Computed values

Formula, Symmetry, Case, Functional, Remark, Result
Fe2Co3, -, "(0001)-oriented slab, approximately 10 Å thick, {111} in cubic notation, with ruthenium replacing the outermost iron", HSE06 hybrid DFT, doubtful, work function φ 5.5 eV
Ti2CAs, #166, -, PET-OMAD-S (machine-learned potential), doubtful: it relaxed to a cell whose proportions differ from the given one's by over 8%, bulk modulus B 159 GPa
Co4Pd3Mn2, #12, -, r2SCAN meta-GGA, -, net magnetization 1.8 Bohr magnetons per atom
Hf3Nb2Mo3C4, #156, "Ta substituting for Nb (next to 3 Hf, 3 Mo and 6 Nb), x_Ta = 25%", DFT-LDA, -, D(E) averaged from about 0.4 eV below to about 0.4 eV above EF 0.712 states/eV per atom
CrI3, -, "Mn substituting for Cr in a sheet, sublattice concentration 1/8", HISS, -, electron affinity 6.3 eV
(10-10) Zr2V3Ru surface, #194, film 9.0 angstroms in thickness, DFT (PBEsol), -, work function φ 3.7 eV
CuCoS2, -, "(11-20)-oriented slab, thickness t ≈ 12 Å (ordered-cell indices), Ni substitution at the outermost Co sites", DFT (PBEsol), -, work function φ 5.4 eV
Hf4NO, #2, "neutral B in an interstitial position, 36 atoms per supercell", HSE06 hybrid DFT, -, D(E) averaged from about 0.4 eV below to about 0.4 eV above EF 0.326 states/eV per atom